Computed values

transition-state theory on r²SCAN+rVV10 predicts that the reaction O-H* + Ru(chd)(CO)3 → O-Ru(CO)3(chd·H)* (Ru(chd)(CO)3 = tricarbonyl(1,3-cyclohexadiene)ruthenium) at a full inhibitor layer of bis(dimethylamino)dimethylsilane (bound by SiMe2(NMe2)2 + H* → SiC4H12N* + C2H7N; 0.7 per nm²) on methylated amorphous SiO2 (a model of SiOCH), with 2.8 Si-CH3 and 1.4 OH per nm² (1.45 nm² cell, gas at 10 Pa) (remark: not checked against measurements; from a constrained structure, not a true saddle; one patch of a glass that a learned potential made; the final products' energy is unknown; the slab may have a lower form; with estimated vibrations) has a log10 of the net rate per site in s⁻¹, ignoring competing reactions (150 °C) of -36.0, a log10 of the net rate per site in s⁻¹, ignoring competing reactions (250 °C) of -29.6 and a log10 of the net rate per site in s⁻¹, ignoring competing reactions (350 °C) of -25.3.